Calculated properties

Q: What does r²SCAN on HSE06 geometries give for substitutional Hf on the Al site paired with substitutional La on the Al site in α-alumina in R-3c (charge +2, spin 1/2, about C1 symmetry, nucleus: Al with 6 O at 1.77 to 2.23 Å, 2.23 Å from the atom with the most spin)?
A: The e²qQ/h of ²⁷Al is -8.06 MHz and the atomic spin population (Voronoi partitioning) is -0.004 electrons.